Computed values

We ran r2SCAN+rVV10 on Sr2SbBr in R-3m and found that its modulus of rigidity is 15.9 GPa and its Young's modulus E is 40 GPa.

When SrCu2Sn2 in I4/mmm is calculated with r²SCAN, the net magnetization is 0.0 μ_B/atom.

We ran r2SCAN+rVV10 on AgIn2Te3I in Cm and found that its ρ is 5.56 g/cm3, its E_compound − E_competing phases is 19 meV per atom and its cohesive energy is 2.88 eV/atom.

When B20 MnSi in P2_13 is calculated with r²SCAN, the E_f is -0.3 eV/atom. In experiments on it, the formation enthalpy is -14.48 kcal/mol (298 K).

We ran r2SCAN+rVV10 on Ba2PI in R-3m and found that its ρ is 4.50 g/cm3, its E_compound − E_competing phases is -84 meV per atom and its cohesive energy is 4.07 eV/atom. In the lab, it shows a density of 4.48 g/cm³ (anti-α-NaFeO2 type).

When Ba2BiCl in R-3m is calculated with r2SCAN+rVV10, the compression modulus is 22 GPa.

When Ag2ZnI4 in I-42m is calculated with DD-RSH-CAM with spin-orbit coupling, the calculated E_gap is 4.1 eV.

We ran r2SCAN+rVV10 on vacancy-ordered double perovskite Cs2ZrBr6 in Fm-3m and found that its ρ is 4.43 g/cm3, its E_compound − E_competing phases is -99 meV per atom and its cohesive energy is 3.75 eV/atom.